First-principles data

formula	space group	system	functional	remark	formation energy from the elements [eV/atom]
MnU<sub>2</sub>	P6/mmm	-	r²SCAN	doubtful	-0.03
AsGeLa<sub>4</sub>Te<sub>2</sub>	P2/m	-	GGA-PBEsol	-	-1.46
AlCaInNi<sub>2</sub>	I-4m2	-	BEEF-vdW	-	-0.26
ordered Hf<sub>0.5</sub>Zr<sub>0.5</sub>GeO<sub>4</sub>	Cm	-	GGA-PBEsol	-	-2.60
Al<sub>2</sub>CrGa	I4/mmm	-	r²SCAN	-	-0.16
CHf<sub>2</sub>	P-3m1	-	HSE	-	-0.73
AgCu	R-3m	-	MACE-MPA-0 (machine-learned potential)	-	0.13
CrCs<sub>2</sub>H<sub>6</sub>Li	P-3m1	-	MS2	-	-0.36
FePu<sub>2</sub>	P-62m	-	GGA-PBEsol	doubtful	-0.07
C<sub>2</sub>InSnV<sub>4</sub>	P-6m2	-	HSE	-	-0.44
Zr4Ti2TaBi	Amm2	-	HSE	-	-0.01
Mg<sub>2</sub>Se<sub>4</sub>Si	P-3m1	-	HSE	-	-1.02
GeMnRhTi	F-43m	-	BLYP	-	-0.41
PdTa2Te5Se	Cm	-	OFR2	doubtful: it includes the strain energy of another functional's geometry	-0.43
BaPd3Ge	Imma	-	PET-OMat-S (machine-learned potential)	-	-0.62
ordered TiBr<sub>2.5</sub>I<sub>0.5</sub>	Amm2	-	SOGGA	doubtful: it includes the strain energy of another functional's geometry	-1.34
AgMnNaTe<sub>2</sub>	F222	-	GAM	doubtful: it includes the strain energy of another functional's geometry	-0.25
C<sub>2</sub>HfTi<sub>2</sub>	P3m1	-	r²SCAN	doubtful: it includes the strain energy of another functional's geometry	-0.84
Cu<sub>2</sub>MgMnN	P4/mmm	-	HSE	doubtful: it includes the strain energy of another functional's geometry	0.11
AsGeRu<sub>2</sub>Sr	Fmm2	Fmm2 configuration	PET-OMAD-S (machine-learned potential)	-	-0.60
Ge8S3Se4Te	P4/mmm	-	PET-MAD-S 1.6 (machine-learned potential)	-	-0.11
ordered Sn<sub>1.5</sub>Ge<sub>3.5</sub>Pb	Cm	-	GGA-PBEsol	-	0.16
FeHfLiO<sub>6</sub>Zr	R3	-	r2SCAN+rVV10	-	-2.94
BaO<sub>6</sub>SnTi<sub>2</sub>	P4/mmm	-	DFT-LDA	doubtful: it includes the strain energy of another functional's geometry	-3.14
Cs<sub>2</sub>MgS<sub>4</sub>Sn	I-42m	-	HSE	-	-1.11
AuMnS<sub>2</sub>	P2/c	-	r²SCAN	doubtful: it relaxed to a cell whose proportions differ from the given one's by over 8%	-0.60
Na<sub>2</sub>O<sub>4</sub>Pd<sub>3</sub>	Immm	-	r²SCAN	-	-1.04
Br<sub>2</sub>CaPbSe<sub>2</sub>Tl<sub>2</sub>	R3m	-	rev-vdW-DF2	-	-1.14
Mg4ZnSeTe4	R3m	-	r²SCAN	-	-1.02
Mg<sub>4</sub>Pd<sub>2</sub>SrY	Amm2	-	mBEEF	doubtful: it includes the strain energy of another functional's geometry	-0.54
CoCuIn	I4mm	-	WC	-	0.24
MnFe2Co4Pd2	P3m1	-	HSE	doubtful: it includes the strain energy of another functional's geometry	0.01